formula, space group, case, functional, remark, "activation energy for Rh-vacancy-mediated diffusion at equilibrium under Rh-rich conditions, referenced to the most stable site [eV]", "Q (V_Rh mechanism, equilibrium, Si-rich, from the most stable site) [eV]"
rhodium silicide (RhSi), Pnma, "dissolved Ag, rich limits set by the pure elements or spontaneous vacancies, ignoring other compounds", r2SCAN meta-GGA, this method missed its lab check; this route is in doubt, 6.36, 4.09